DFT results

IrO2 (iridium(IV) oxide) (P42/mnm, No. 136), He trapped at a vacancy of Ir, He adjacent to 6 O, incl. Ir vacancy formation, μ_He from He(g), μ_Ir from pure Ir by r²SCAN+rVV10 on rescaled r²SCAN geometries (remark: not checked against measurements) → solution energy (without zero-point energy) 5.00 eV, solution energy (with zero-point energy from r2SCAN) 5.10 eV
Ti2CN (I41/amd), interstitial F, most stable site, F takes a site of N and pushes that atom out, F next to 6 Ti and 2 C and 1 N, one N atom moved from its own site to a site of C, host C displaced off the lattice sites, F taken from F2 gas by r²SCAN (remark: not checked against measurements; the lowest interstitial has a host atom off its site, which may take a high barrier to reach; in the undisturbed crystal it would dissolve less, bind to vacancies much more strongly and perhaps move faster) → solution energy (without zero-point energy) 1.08 eV, solution energy (with zero-point energy) 1.10 eV
Mo2C (Pbcn), Sb on Mo's site by r²SCAN (remark: not checked against measurements) → solution energy (against bulk Sb and bulk Mo) 4.08 eV
Pd2Si (P-62m), Zn on Pd's site, the lowest of the inequivalent sites by r²SCAN (remark: not checked against measurements) → solution energy (against bulk Zn and bulk Pd) 0.80 eV
an extra Ta atom in amorphous SiO2, charge +3, Fermi level at mid-gap, mean over cells' lowest sites by r²SCAN+rVV10 on r²SCAN geometries (remark: not checked against measurements; a learned potential made the glass) → solution energy (against bulk Ta) 6.32 eV, solution energy (against a free Ta atom) -1.99 eV
HfB2 (hafnium diboride) (P6/mmm, No. 191), iron-for-hafnium substitution by optB86b-vdW on r²SCAN geometries (remark: not checked against measurements; may not be converged with the cell's size) → solution energy (against bulk Fe and bulk Hf) 3.90 eV
single interstitial Ti atom in a-HfSiO4, q = +1 e, Fermi level in mid-gap, arithmetic mean over the global-minimum sites of the cells by r²SCAN+rVV10 on r²SCAN geometries (remark: not checked against measurements; a learned potential made the glass; charge or spin leaves the guest in some cells) → solution energy (against bulk Ti) -0.61 eV, solution energy (against a free Ti atom) -5.48 eV
Hf (hafnium metal) (P63/mmc, No. 194), substitutional molybdenum by RPBE on r²SCAN geometries (remark: not checked against measurements) → solution energy (against bulk Mo) 1.04 eV